r2SCAN+rVV10 with HSE06 band edges predicts that the ZnO (10$\bar{1}$0) (P6$_3$mc)/CdO (100) (Fm$\bar{3}$m) heterointerface has a valence offset (film less substrate) of 0.116 eV and a conduction offset (film less substrate) of 1.76 eV.